DFT results

Crystal; Space group; System; Functional; Remark; Result
an O vacancy in amorphous In-Ga oxide (In:Ga = 2:1); -; mean over samples; DD-PBE0 + transition-state theory with r²SCAN prefactors; "a learned potential made the glass; not checked against measurements"; diffusion activation energy of the defect (charge state +2, 100–400 °C) 1.33 eV
gaseous HfF3(OH); -; -; PBE0-D3(BJ); -; "electric dipole moment 2.64 D; energy of the highest-lying occupied molecular orbital -10.31 eV; theoretical HOMO/LUMO gap, ΔEH-L 9.50 eV; zero point energy 47.4 kJ/mol; entropy at 298 K and standard pressure 359 J/(mol K); wavenumber of the strongest IR-active mode in the harmonic approximation 648 cm^-1"
an isolated pair of neutral In atoms; -; lowest electronic state found, relative to the separate atoms; scalar-relativistic LDA; not checked against measurements; "interaction energy at a separation of 1.4 Å 46.89 eV; interaction energy at a separation of 1.5 Å 30.07 eV; interaction energy at a separation of 1.6 Å 19.17 eV; interaction energy at a separation of 1.8 Å 7.288 eV; interaction energy at a separation of 2 Å 2.015 eV; interaction energy at a separation of 2.2 Å -0.333 eV"
3C-SiC (F-43m) with As on 6.25% of the C sites (3.0×10²¹ cm⁻³); -; periodic array of neutral dopants, at the undoped r2SCAN lattice, no spin-orbit coupling; LAK on r²SCAN geometries; the same calculation in HSE06 missed its lab check; "electron effective mass from the plasma frequency 0.401 mₑ; unscreened plasma frequency 3.22 eV"
amorphous Al2O3 with 7.2 OH/nm²; -; "reaction Mo(MeCp)(CO)2(NO) → Mo(MeCp)(CO)(NO)* + CO (Mo(MeCp)(CO)2(NO) = dicarbonyl(methylcyclopentadienyl)(nitrosyl)molybdenum) at a full inhibitor layer of (dimethylamino)trimethylsilane (bound by SiMe3(NMe2) + H* → SiC3H9* + C2H7N; 2.7 per nm²), cell footprint 1.11 nm²"; ωB97M-V//r²SCAN+rVV10; "not checked against measurements; one patch of a glass that a learned potential made; the slab has a lower form"; "energy change of reaction from isolated reactants to adsorbed products 0.81 eV; energy of the separated products relative to the separated reactants 0.49 eV"
the gas-phase reaction TiCp2(OEt)2 → TiCp2(OEt) + OEt; -; -; CCSD(T)//PBE0-D3(BJ); not checked against measurements; bond strength as the dissociation enthalpy at T = 298 K 304.7 kJ/mol
GeCl3⁺ + F dissociation pathway of isolated GeFCl3⁺; -; -; ωB97M-V//ωB97X-D3(BJ); not checked against measurements; dissociation energy (T = 0 K) 1.88 eV
RuCl2(CO)3 + BH3 → RuHCl(CO)3 + BH2Cl (gas-phase ligand exchange); -; -; ωB97X-D3(BJ); -; "ΔS_rxn at 298 K and 1 bar 19.9 J/(mol K); zero-point energy correction to the reaction enthalpy 4.0 kJ/mol"
SiH(SiH3)(OH)-SiH3 + HO2⁻ reaction in water (Si–Si bond oxidation, silicon cluster model); -; stepwise oxidation mechanism, 3 additional explicit waters, etchant concentration 1 mol/L; r²SCAN-D4/SMD//B3LYP-D4; this method missed its lab check; "maximum Gibbs energy rise from the reactants or any minimum to a later transition state at 25 °C 33.1 kJ/mol; common logarithm of the transition-state theory (TST) rate per bond per second in 1 molar etchant at 25 °C 7.0"
solid Ba(C11H21N2)2 (C11H21N2 has SMILES CC(=CC(C)=NC(C)C)[N-]C(C)C); -; hypothetical molecular crystal built by substitution into the Sr analogue's structure, C2/c, 2 f.u. per primitive cell; rev-vdW-DF2; "this method missed its lab check on differences between like compounds; this functional's sublimation energies depend on the pseudopotentials"; "ΔE_sub (static, no vibrations) 150.6 kJ/mol; Δ_subH at 298 K (approximated by static Δ_subE − 2RT) 145.6 kJ/mol; ΔE (crystal → unrelaxed gas-phase molecules) 156.5 kJ/mol; conformational energy change from the in-crystal to the relaxed gas-phase geometry -5.9 kJ/mol"
gaseous Ti(C5Me5)(OH)3; -; -; PBE0-D3(BJ); -; "electric dipole moment 2.87 D; energy of the highest-lying occupied molecular orbital -6.44 eV; theoretical HOMO/LUMO gap, ΔEH-L 5.85 eV; zero point energy 689.6 kJ/mol; entropy at 298 K and standard pressure 568 J/(mol K); wavenumber of the strongest IR-active mode in the harmonic approximation 541 cm^-1"
pristine Co(0001); -; "reaction Ru(EtCp)2 → C14H17Ru* + H* (by C-H scission; Ru(EtCp)2 = bis(ethylcyclopentadienyl)ruthenium) at a full inhibitor layer of ethanol (bound by EtOH → C2H5O* + ½ H2; 5.4 per nm²), cell footprint 1.47 nm²"; rev-vdW-DF2//r²SCAN+rVV10; "not checked against measurements; a product has no bond to the surface, and might desorb; the inhibitors move aside, over an unknown barrier"; energy change of reaction from isolated reactants to adsorbed products 1.60 eV
the gas-phase ligand exchange Si(CH3)3(N(CH3)2) + AlCl3 → SiCl(CH3)2(N(CH3)2) + Al(CH3)Cl2; -; -; ωB97X-D3(BJ); -; "entropy of activation at 298 K with respect to the free reactants (singlet channel, 1 bar standard state) -184.0 J/(mol K); ΔZPE‡ (singlet, relative to separated reactants) 5.6 kJ/mol"
cleavage of the GaBr–F bond in gas-phase GaFBr; -; -; PBE0-D3(BJ)//ωB97X-D3(BJ); not checked against measurements; ΔE_diss(0 K) 3.11 eV
the reaction cyclo[CH2CH2CH2CH2CH2CH2CH2CH]* → cyclo[CH2CH2CH2CH2CH2CH2CHCH]* + H* on Rh(211); -; -; r²SCAN+rVV10//rev-vdW-DF2; "not checked against measurements; the slab's lower magnetic state isn't used"; surface reaction energy ΔE, each adsorbate in its own cell -0.73 eV
hydroxylated m-HfO2(-111) with terminal and bridging OH coverages of 2.3 and 2.3 nm⁻²; -; "surface O atom (bonded to 2 Hf, and to Hf of the adsorbate; 0.7 Å below the adsorbate-free surface's top heavy atom; one of 2 alike) beside the adsorbed product of the step O-H* + O-HfI3* → (O)2HfI2* + HI (earlier: HfI4 binds at O-H and loses I as HI), surface coverage 0.76 nm⁻²"; HSE06 ΔSCF on r²SCAN+rVV10 geometries; "its lab check passed, but had no case like this; the product may have lower forms"; "BE(O 1s) relative to E_vac of the surface prior to adsorption (single-line experimental calibration) 535.21 eV; O 1s BE shift from the substrate signal 0.01 eV"
gaseous Rh(O)H⁻; -; doublet, anion of: hydridooxorhodium; ωB97X-D3(BJ); a ground state's spin is unsure; "harmonic frequency ω_1 (of 3 modes, lowest first) 554 cm^-1; harmonic frequency ω_2 (of 3 modes, lowest first) 877 cm^-1; harmonic frequency ω_3 (of 3 modes, lowest first) 1890 cm^-1"
a free-standing (110) film of 4 cation layers cut from tetragonal (P42/nmc) ZrO2; -; indexed on a 3.6 × 3.6 × 5.2 Å cell, in-plane lattice relaxed, with areas as cut, bare, held to its symmetry; one-shot HSE06 on r²SCAN+rVV10 orbitals and geometries; "not checked against measurements; keeps its phase only while its symmetry is held; the k-mesh can miss a band edge"; "average ionization potential of the two surfaces 8.32 eV; Eea averaged over the two sides 3.63 eV; theoretical electronic band gap (counting any surface states) 4.69 eV"
an isolated pair of neutral C and Sn atoms; -; lowest electronic state found, positive if the Sn end is positive; scalar-relativistic r²SCAN; -; "electric dipole moment μ(r = 0.45 Å) -1.71 D; electric dipole moment μ(r = 0.5 Å) -1.40 D; electric dipole moment μ(r = 0.6 Å) -1.09 D; electric dipole moment μ(r = 0.7 Å) -0.73 D; electric dipole moment μ(r = 0.8 Å) -0.17 D; electric dipole moment μ(r = 0.9 Å) 0.45 D"
aqueous Si–N bond hydrolysis in the silicon nitride model cluster Si(NHSiH3)3-NH2 with assistance from H2PO4⁻; -; extra explicit waters: 3, etchant: 1 M, mechanism: associative; PBE0-D3(BJ)/SMD//B3LYP-D4; "this method missed its lab check; in ωB97M-V/SMD it lies below a neighboring minimum, so is no barrier from that side"; ΔG(isolated reactants → transition state 2) for cleavage of the Si–N bond at 25 °C 7.8 kJ/mol
InGaZnO4 in a low-density amorphous state at 4.75 g/cm³; -; "In atom (bonded to 4 O and 1 H; to 5 O without the defect; 1.84 Å from the defect) at an O vacancy holding two H (charge 0; as two H on metals; the missing O was bonded to 2 In and 1 Zn; nearest metals In at 2.1 Å, In at 2.5 Å, Zn at 2.5 Å, Zn at 2.6 Å and Zn at 3.7 Å)"; LAK on r²SCAN geometries; "such values missed their lab check, which had only other elements; a learned potential made the glass"; QCC C_Q for In-115 -270 MHz
Si; -; Al-B pair (AlSi–BSi), lowest-energy structure taken separately for each charge; DD-r²SCAN; the pair may not be bound; "(2−/1−) double acceptor level above the valence band 0.47 eV; pressure coefficient of ε(-1/-2) − EV -6 meV/GPa; pressure coefficient of EC − ε(-1/-2) -11 meV/GPa"
tetragonal PbTiO3 with Ba replacing Pb at the 180° domain wall on (100); -; coherently strained on SrTiO3, defect in the 0 charge state at (0, 0, 0) of the non-polar reference cell, areal defect density on the wall 1/65 Å⁻²; HSE06 on r²SCAN+rVV10 geometries; not checked against measurements; "binding energy of the defect to the domain wall, positive for attraction 0.184 eV; absolute difference in defect energy between the two domains 0.002 eV"
free pair of neutral boron and nitrogen atoms; -; state: lowest found, energy reference: free atoms; scalar-relativistic CCSD(T); not checked against measurements; "interaction energy at a separation of 0.05 Å 7371.3 eV; interaction energy at a separation of 0.07 Å 4738.6 eV; interaction energy at a separation of 0.1 Å 2871.6 eV; interaction energy at a separation of 0.125 Å 2046.3 eV; interaction energy at a separation of 0.2 Å 897.1 eV; interaction energy at a separation of 0.25 Å 566.7 eV"
reaction 5/8 WSi2(s) + WCl5(g) → 13/8 W(s) + 5/4 SiCl4(g); -; -; optB88-vdW//rev-vdW-DF2; this method missed its lab check, putting depositions too far uphill; "electronic energy of reaction -2.42 eV; ΔrG at 200 °C, pi = 1 bar for every gas -2.46 eV; ΔrG at 300 °C, pi = 1 bar for every gas -2.46 eV; ΔrG at 400 °C, pi = 1 bar for every gas -2.47 eV"
HNEtMe adsorbed on Si0.5Ge0.5(100)-(2×1), with one H on each dimer atom; -; undissociated, 0.82 molecules/nm²; HSE06-D3//r²SCAN+rVV10; "not checked against measurements; one random arrangement of the alloy"; ΔE_ads (negative means binding) -0.41 eV
YRh4B4; P42/nmc, No. 137; at the r2SCAN equilibrium geometry; LAK + Boltzmann transport with a constant relaxation time; the same calculation in r2SCAN missed its lab check on Hall coefficients for a constant mean free path; "normal Hall coefficient at 295 K (low field along a, negative for n-type conduction) -0.670 ×10⁻¹⁰ m³/C; normal Hall coefficient at 295 K in a weak magnetic field parallel to c (negative for n-type conduction) -2.91 ×10⁻¹⁰ m³/C; direction-averaged ordinary low-field Hall coefficient RH at 295 K (negative for electrons) -1.42 ×10⁻¹⁰ m³/C"
c-BP; -; interstitial H (H_i), N_defect = 1e20 cm^-3, charge state +1, free-carrier scattering omitted; r²SCAN + T-matrix and Boltzmann transport; "this method missed its lab check on dopants that give free carriers; rough, as an atom is too loosely held to be harmonic; its structure depends on the supercell's size"; "average phonon-defect scattering rate at 1.5 THz due to force-constant changes only 0.060 ns⁻¹; average phonon-defect scattering rate at 2 THz due to force-constant changes only 0.21 ns⁻¹; average phonon-defect scattering rate at 3 THz due to force-constant changes only 1.4 ns⁻¹; average phonon-defect scattering rate at 4 THz due to force-constant changes only 10 ns⁻¹; average phonon-defect scattering rate at 6 THz due to force-constant changes only 110 ns⁻¹; average phonon-defect scattering rate at 8 THz due to force-constant changes only 70 ns⁻¹"
CoSi2; Fm-3m, No. 225; vacancy on the Co sublattice (VCo); PBEsol + dilute-defect thermodynamics with r²SCAN vibrations; "the same calculation in r2SCAN missed its lab check on diffusion in compounds; the vibrations may not be converged with the k-points"; "log10 of the equilibrium defect site fraction (per lattice site) at 400 °C, on-stoichiometry -6.3; log10 ceq (per lattice site) at 400 °C, Co-rich by 0.2 at.% -9.8; log10 ceq (per lattice site) at 400 °C, Si-rich by 0.2 at.% -3.8"
BMe3 adsorbed on bare NiSi(010), in the setting Pnma, whose b is the shortest axis; -; coverage 0.89 per nm², intact; r²SCAN+rVV10; "the thin slab distorts; the surface is metastable, as it has a lower form"; "Bader charge on the adsorbate (net, positive for electron loss) -0.43 e; Φ(with adsorbate) − Φ(without adsorbate) -0.62 eV"
methylated amorphous SiO2 with 2.8 × 10¹⁴ Si-CH3/cm² and 1.4 × 10¹⁴ OH/cm² (SiOCH model); -; "reaction O-H* + MoCl5 → O-MoCl4* + HCl at a full inhibitor layer of bis(dimethylamino)dimethylsilane (bound by SiMe2(NMe2)2 + H* → SiC4H12N* + C2H7N; 0.7 per nm²), supercell area 1.45 nm², p_gas = 10 Pa"; transition-state theory on optB88-vdW//r²SCAN+rVV10; "not checked against measurements; its electronic state is in doubt; one patch of a glass that a learned potential made; the adsorbed precursor is ionized, so this holds only at about one per cell; the slab may have a lower form; with estimated vibrations"; "Ea(from adsorbed state, 400 °C) in the Arrhenius rate law 2.24 eV; log10 of the rate constant from the adsorbed state in s⁻¹ at 400 °C -4.9"
non-polar orthorhombic (Pbcn) HfO2 with La on 6.25% of the cation sites and compensating vacancies on 1.56% of the O sites, with the dopants filling adjacent cation planes in turn, normal to the polar phase's c axis; -; relaxed lattice, Hf30La2O63 simulation cell; GGA-PBEsol; not checked against measurements; energy difference from the polar Pca2_1 phase, E − E(Pca2_1) 59.4 meV per formula unit